First-principles data

With r²SCAN, of the electrons alone, at long wavelengths, we obtain for MgCN$_2$ [R$\bar{3}$m, #166] a refractive index of 1.791 and a birefringence of 0.505.
With r2SCAN meta-GGA, we obtain for CeRuSi [P4/nmm] a density of 7.31 g/cm³, an energy above competing phases of 9 meV/atom, a cohesive energy of 5.81 eV/atom and a states at Fermi level of 1.00 per eV per atom.
Calculations on Li$_2$TiO$_3$ [C2/c, #15] with r²SCAN+U yield a volume of 8.6 Å³/atom.
Calculations on TiPdB [Cmcm, #63] with r2SCAN meta-GGA yield a volume of 11.9 Å³/atom.